DFT results

Zn on the Ga site (Zn_Ga) (site 4 of 9) in Ir2Ga9 (Pc, no. 7) (substitution level 1/36) was studied in vdW-DF-cx (remark: doubtful: it includes the strain energy of another functional's geometry), where its substitution energy equals 0.12 eV. Mo on the Nb site (Mo_Nb) (site 3 of 6) in Nb14WPt (Cmmm, no. 65) (substitution level 1/28) was studied in DFT (r2SCAN), where its substitution energy equals -0.19 eV. Ge substituting for Al (site 2 of 3) in InGaAl3N5 (Cm) (1 in 9) was studied in r²SCAN+rVV10, where its substitution energy equals 4.22 eV. Within DFT (r2SCAN), O on the Se site (O_Se) in chalcopyrite AgAlSe2 (substitution level 1/16) is found to have a substitution energy of -2.24 eV. Within BLYP, Ga substituting for Zn in La2FeZnC (P4/mmm) (1 in 6) (remark: doubtful: it includes the strain energy of another functional's geometry) is found to have a substitution energy of -0.44 eV. W on the Nb site (W_Nb) (site 1 of 2) in Nb4ZnAlC2 (P-6m2, no. 187) (substitution level 1/16) was studied in r²SCAN+SOC, where its substitution energy equals 1.16 eV. Zn on the Cd site (Zn_Cd) (site 4 of 4) in ordered Cd0.8Hg0.2Se0.2Te0.8 (P1, no. 1) (substitution level 1/12) was studied in PBEsol+D3(BJ) (remark: doubtful: it includes the strain energy of another functional's geometry), where its substitution energy equals -0.09 eV. Within DFT-PBEsol, Zr on the Ti site (Zr_Ti) in Hf2TiGeO8 (Pmmm, no. 47) (substitution level 1/4) is found to have a substitution energy of -0.96 eV. Al substituting for Sc (6-fold site) in Sc7Cl12 (R-3) (1 in 14) was studied in DFT (r2SCAN), where its substitution energy equals 3.23 eV. Hg substituting for Au (site 1 of 2) in La2Au3Ag (Fmmm) (1 in 18) was studied in DFT-PBEsol, where its substitution energy equals 0.13 eV. Within MS-B86bl, Sb on the Sn site (Sb_Sn) (12-fold site) in Mn3Sn2Se2 (R-3m, no. 166) (substitution level 1/8) (remark: doubtful: it includes the strain energy of another functional's geometry) is found to have a substitution energy of 0.31 eV. Within DFT (r2SCAN), Ti on the Zr site (Ti_Zr) in ZrPd2Cu (Pmmn, no. 59) (substitution level 1/8) is found to have a substitution energy of 0.50 eV. Within TM, S on the C site (S_C) (site 1 of 2) in 4H-SiC (substitution level 1/16) is found to have a substitution energy of 2.46 eV. Within HSE06+D3(BJ), In on the Ga site (In_Ga) (site 4 of 4) in ordered GaSe0.25S0.75 (C2/m, no. 12) (substitution level 1/24) (remark: doubtful: it includes the strain energy of another functional's geometry) is found to have a substitution energy of 0.37 eV. Within DFT-PBEsol, Se on the O site (Se_O) in Y2BiO2 (I4/mmm, no. 139) (substitution level 1/10) is found to have a substitution energy of 6.03 eV. Zn on the Mg site (Zn_Mg) (4-fold site) in Mg2Ge3O8 (P63mc, no. 186) (substitution level 1/4) was studied in DFT-PBEsol, where its substitution energy equals 2.50 eV.